{"compound": "Li2ZrRh4Bi", "space_group": "R-3m", "system": "neutral Li-on-Zr antisite, 32-atom cell", "method": "r²SCAN+rVV10", "electronic density of states near the Fermi level (within about 0.4 eV) [states/eV per atom]": 0.379}
{"compound": "trigonal Te", "space_group": "P3221", "system": "(0001) surface, 4.0 Å film", "method": "r²SCAN+rVV10", "remark": "doubtful: it includes the strain energy of another functional's geometry", "surface energy per unit area [J/m^2]": 0.7}
{"compound": "Sc2AlN3(001) surface", "space_group": "C2/m", "system": "slab thickness = 5.9 Å", "method": "DFT-r2SCAN", "surface energy per unit area [J/m^2]": 2.1}
{"compound": "GaAlNP(11-20) surface", "space_group": "R3m", "system": "slab thickness = 10.3 Å", "method": "DFT-PBE", "remark": "doubtful: it includes the strain energy of another functional's geometry", "surface energy per unit area [J/m^2]": 0.1}